Crystal	Case	Method	Work function Φ [eV]
Nb3Br8	W_{Nb} in a sheet, 1 of 9 replaced	GGA-PBEsol	4.37